Within r2SCAN, Be4Ni5Si2 (P-3m1) is found to have an E_form of -0.46 eV per atom.